Calculated properties

| compound | symmetry | method | result |
|---|---|---|---|
| SnGe₂S₆ | #15 | r2SCAN+rVV10 | bulk/shear modulus ratio 1.60; speed of longitudinal sound waves 3.68 km/s; S-wave velocity VS 2.15 km/s; Debye-averaged speed of sound 2.38 km/s; characteristic Debye temperature Θ 245 K; theoretical minimum κL 0.53 W/(m K) |
| BaLa₄Al₅ | #123 | r2SCAN meta-GGA | wavelength of the dip in R(λ) 600 nm; dip reflectance 58 % |
| NdAuSn | #194 | r2SCAN meta-GGA | average volume per atom 25.5 Å3/atom |
| kingite (Al₃(PO₄)₂F₃·7H₂O) | - | r2SCAN+rVV10 | valence-band density-of-states effective mass 15 mₑ; effective DOS Nv (T = 300 K) 1.4e+21 cm^-3; energy offset between the first and second valence bands 0.04 eV |
| MgMoNi₆ | #123 | r2SCAN meta-GGA | Re εr at 633 nm wavelength -7.9; absorptive part ε2 of the complex permittivity for 633 nm light 42 |
| Sr2MnMoO6 | P1 | r2SCAN+U | formation energy -2.63 eV/atom |
| C₁₂H₈N₂O₉P₂VZn₂ | #2 | r2SCAN+rVV10 | per-atom electron population of the occupied O(2p) states 5.0; mean energy of the filled oxygen 2p states measured from the valence band edge -4.84 eV |
| Pd₇CuP₂ | #139 | r2SCAN meta-GGA | mean Bader atomic volume of palladium 15.8 Å³; mean Bader atomic volume of copper 11.8 Å³; mean Bader atomic volume of phosphorus 12.5 Å³ |
| ErPdTl | #189 | r2SCAN meta-GGA | plasma frequency 3.60 eV; rms Fermi velocity ⟨v_F²⟩^(1/2) 3.83 ×10⁵ m/s; ρ·λ 17.8 ×10⁻¹⁶ Ω m²; minimum plasma frequency 2.92 eV; plasma frequency along the direction where it is highest 4.67 eV; ρλ product along the best axis 10.1 ×10⁻¹⁶ Ω m² |
| Fr2LiMnO4 | Cmc21 | r2SCAN+U | maximum spin moment within an atomic sphere 1.55 μ_B; average spin splitting within 1 eV below the valence band maximum 0.002 eV; avg. spin splitting (CBM to CBM + 1 eV) 0.005 eV; energy of the lowest competing magnetic order relative to the lowest altermagnetic order 0.0 meV per magnetic atom |
| Ba₃Zr₂MoO₉ | #12 | HSE06 hybrid DFT | highest Mo on-site moment magnitude within atom-centered spheres 1.05 μ_B |
| NiBi₂ | #62 | r2SCAN+rVV10 | electric field gradient (EFG) Vzz at nickel nuclei -1.26 ×10²¹ V/m²; Ni quadrupolar asymmetry parameter ηQ 0.35; unsigned quadrupole coupling constant (QCC) of Ni 4.92 MHz; highest NQR transition frequency for Ni 2.51 MHz |
| GeSeCl₂ | #52 | r2SCAN+rVV10 shifted to the HSE06 gap | na(589 nm) 2.11; refractive index nb at 589 nm 2.09; RI at 589 nm (along c) 1.98 |
| La₂Pd₄ZnSb₃ | #115 | r2SCAN meta-GGA | unscreened intraband plasma energy 3.85 eV; lowest principal unscreened plasma frequency 3.02 eV; lowest plasmon frequency 12.53 eV; solar energy absorption of an opaque layer 47 %; luminous transmittance T_lum for a 10 nm thin film 34 %; width of the photon-energy range with hyperbolic dispersion 0.00 eV |
| ScIr4Zn8 | I4/mmm | r2SCAN meta-GGA | per-atom electron population of the occupied Sc(3d) states 1.9; DOS-weighted average of E − EF over occupied Sc 3d states -2.41 eV; per-atom electron population of the occupied Ir(5d) states 8.5; DOS-weighted average of E − EF over occupied Ir 5d states -2.83 eV; per-atom electron population of the occupied Zn(3d) states 10; DOS-weighted average of E − EF over occupied Zn 3d states -7.46 eV |
| CaLaMnTiO₆ | #7 | r2SCAN+U | maximum spin moment within an atomic sphere 3.28 μ_B; energy of the lowest competing magnetic order relative to the lowest altermagnetic order -1.5 meV per magnetic atom |